## LiRhIn2 [No. 225], (111) facet, different surface termination
r²SCAN results
E_surf: 0.9 J/m²

## Sr2CuO2Br [No. 166], (10-14) facet
r2SCAN+rVV10 results
E_surf: 0.6 J/m²

## Sc2Au2Sn [No. 127], (111) facet
r²SCAN results
E_surf: 1.2 J/m²

## beta-Ga2O3, start: r²SCAN
GW (G0W0@r2SCAN) results
calculated E_g: 4.8 eV
experimental value: band gap = 4.7 eV (β)